At the r2SCAN level, a Zn atom (neighbours O at 1.93, 2.01 and 2.02 Å; H at 1.68 and 1.99 Å; nearest metal Zn at 2.65 Å; 1.68 Å from the defect) at an O vacancy holding two H (charge +1; as two H on metals; the missing O was bonded to 1 In and 3 Zn; nearest metals Zn at 1.8 Å, Zn at 1.9 Å, Zn at 2.1 Å, In at 2.6 Å and Ga at 3.2 Å) in amorphous oxide with a metal composition of In:Ga:Zn = 1:1:4 (remark: a learned potential made the glass; the isotropic part lacks core polarization; this form is never the stable one in HSE06) shows a Fermi contact term a_iso for ⁶⁷Zn of -1.4 MHz, a ⁶⁷Zn HFC tensor principal value of least magnitude of -1.0 MHz, a ⁶⁷Zn HFC tensor principal value of intermediate magnitude of 10.3 MHz and a largest-magnitude principal value of the ⁶⁷Zn hyperfine tensor of -13.4 MHz.
At the ωB97X-D3(BJ) level, the saddle point for MoF6 + Si(NH2)4 → Mo(NHSi(NH2)3)F5 + HF on the gas-phase potential energy surface (singlet path; second reactant: a molecular model of an amino group; surface modeled: silicon nitride) shows a d(H–F) of the forming bond of 1.06 Å and a Mayer bond order between the bond-forming H and F atoms of 0.65.
According to rev-vdW-DF2//r²SCAN+rVV10, initially bare Al(100), after adsorbing 3.1 Cl per nm² (1.27 nm² cell) (remark: a rebuilt layer, which a real surface needn't reach; r2SCAN+rVV10 missed its lab check on level shifts) has a Φ of 5.24 eV and a work function shift with respect to the unmodified surface of 0.80 eV.
According to LDA, Hf-doped rutile TiO2 (1 Hf replacing Ti in 8 formula units) ((110) film clamped to the lattice of SnO2, space group Cm, the ideal rutile cell's axes a ≤ b) (remark: not checked against measurements; functionals give different space groups; for one orientation of the dopants; the cell is polar, so this may be a frozen ferroelectric's response; undoped rutile TiO2 comes out much too soft; includes local shifts around the defects) has an ionic polarisation (point-charge model, formal valences) of 28.4 μC/cm².